DFT results

At the GGA-PBEsol level, a sheet of Al2PN shows a valence band maximum below the vacuum level of 4.62 eV. At the AM05 level, an Ir substitutional on Pt (site 4 of 4) in intermetallic Fe4Pt5Ni7 in Cmm2 (20% Ir doping) shows a density of states N(E) averaged over approximately E_F ± 0.4 eV of 1.029 states/eV per atom, a spin polarization ratio near the Fermi energy of -35.62 % and a largest local spin magnetic moment μ_spin of 3.011 μ_B. According to HSE06@PBE, a W substitutional on Mo (site 1 of 4) in Mo4S5Se3 in P3m1 (1-in-12 replacement) has a calculated widest band gap in the vicinity of the Fermi level of 0.866 eV and a calculated energy gap between occupied and unoccupied states of 0.866 eV. According to r²SCAN+rVV10, HfTiCl8 in P2 has a volume per atom of 25.7 Å^3/atom. At the GGA-PBEsol level, the (10-10) surface of MnZnSe2 (manganese zinc selenide) in P-3m1 (t_film = 13.0 Å) shows a net magnetic moment μ of 1.20 μ_B/atom. According to MS2, a (001)-oriented slab of LiF (lithium fluoride) (ca. 10 Å thick, outermost lithium exchanged for silver) has an EA of 4.65 eV. At the GGA-PBE level, the (11-20) surface of PdNiBi2 in P-3m1 (6.4 Å film) shows a WF of 4.38 eV. At the GGA-PBE level, the (100) surface of NaFeAs (sodium iron arsenide) in P4/nmm (t_film = 3.9 Å) (remark: doubtful) shows a nearest-neighbor distance averaged over all atoms of 2.443 Å, a height difference between the highest and lowest nuclei in the film of 2.627 Å and a minimum nearest-neighbour distance of 2.260 Å. At the GGA-PBE level, a GeSiTa(010) slab in Fdd2 (t_film = 6.5 Å) (remark: doubtful: it includes the strain energy of another functional's geometry) shows a γ_surf of 1.85 J/m². At the PET-OMat-S (machine-learned potential) level, GeN4SiSn in P2_1/m shows a Debye temperature Θ_D from the average sound velocity of 528.0 K. At the PET-OMAD-S (machine-learned potential) level, an intermetallic Ti3Nb(100) slab in I4/mmm (t_film = 7.8 Å) shows a γ_surf of 1.71 J/m². According to GGA-PBEsol, intermetallic CdIn in Cmmm has a total DOS at the Fermi energy of 0.430 states/eV per atom. According to r2SCAN meta-GGA, an Al substitutional on Pb (site 2 of 2) in Pb2SnS3 (lead tin sulfide) in P2_1/m (1-in-8 replacement) has a calculated widest band gap in the vicinity of the Fermi level of 0.389 eV and a calculated energy gap between occupied and unoccupied states of 0.000 eV. According to PBE+D3(BJ), a sheet of InGaSe2 in R3m (3 layers) has an energy of cleavage of 0.32 J/m². At the GGA-PBE level, a vanadium substitutional on Ti (8-fold site) in Ti5Ge3 (titanium germanide) in P6_3/mcm (10% V doping) shows a density of states N(E) averaged over approximately E_F ± 0.4 eV of 0.721 states/eV per atom. At the GGA-PBEsol level, an AlB2-type B2Lu(11-20) slab in P6/mmm (t_film = 9.6 Å) (remark: doubtful) shows a density of states N(E) averaged over approximately E_F ± 0.2 eV of 0.409 states/eV per atom. At the PBE+D3(BJ) level, SSeW in Cm shows a unit-cell parameter a of 25.59 Å, a b of 3.214 Å and a c-axis lattice parameter of 5.562 Å. According to GGA-PBEsol, a neutral O vacancy (next to 2 Mg and 4 Mn) in Mg3Mn2O5 (magnesium manganese oxide) in C2/m (30-atom cell, μ_i = μ_i(pure element)) (remark: not the ground state; doubtful) has a ΔE_f of 4.78 eV. At the DFT-LDA level, the (111) surface of K2S in Fm-3m (12.5 Å film) shows a nearest-neighbor distance averaged over all atoms of 3.106 Å, a height difference between the highest and lowest nuclei in the film of 10.38 Å and a minimum nearest-neighbour distance of 3.100 Å. At the r2SCAN meta-GGA level, the (11-20) surface of ZrWC2 (zirconium tungsten carbide) in P-6m2 (t_film = 9.3 Å) shows a γ_surf of 3.37 J/m². At the GGA-PBEsol level, an intermetallic TaW(100) slab in Cmmm (t_film = 6.5 Å) (remark: doubtful: it includes the strain energy of another functional's geometry) shows a γ_surf of 4.08 J/m². According to HSEsol, a PbSSeSn(11-20) slab in R3m (t_film = 4.2 Å) has an EA of 3.25 eV. According to GGA-PBEsol, ZrTaNb2N4 (zirconium tantalum niobium nitride) in P3m1 has a formation enthalpy of -1.44 eV/atom. At the GGA-PBEsol level, the (001) surface of PdSi in Pmmn (5.0 Å film) (remark: doubtful) shows a WF of 4.51 eV. At the GGA-PBE level, a Pb4S3Se(10-10) slab in R-3m (t_film = 4.9 Å) shows a valence band maximum below the vacuum level of 4.75 eV. According to r2SCAN meta-GGA, Y2ScGaN4 (yttrium scandium gallium nitride) in C2/m (remark: doubtful: it includes the strain energy of another functional's geometry) has a formation enthalpy of -1.48 eV/atom. According to PBEsol+D3(BJ), a 2D slab of BiSbTe3 in R3m (3L) (remark: doubtful) has an EA of 4.35 eV. At the r2SCAN meta-GGA level, MgS3SeZn3 in Pm (remark: doubtful) shows a directionally averaged hole effective mass (harmonic mean) of 0.443 m0. According to GGA-PBE, B4N3P in Pm-3m has a density ρ of 3.450 g/cm³, a nearest-neighbor distance averaged over all atoms of 1.912 Å, a unit-cell parameter a of 3.825 Å, an average nearest-neighbor distance around P (CN = 6) of 1.912 Å and an average nearest-neighbor distance around N (CN = 6) of 1.912 Å. According to r2SCAN meta-GGA, neutral antisite Al on the vanadium sublattice in V2AlO4 (vanadium aluminum oxide) in I4_1/amd (28-atom cell, μ_i = μ_i(pure element)) (remark: doubtful: it includes the strain energy of another functional's geometry) has a ΔE_f of -0.97 eV. At the DFT-LDA level, an alpha-cristobalite-like CO2(100) slab (t_film = 8.1 Å) shows a valence band maximum below the vacuum level of 8.64 eV. According to GGA-PBEsol, Mg4ZnO5 (magnesium zinc oxide) in C2/m has a formation enthalpy of -2.54 eV/atom.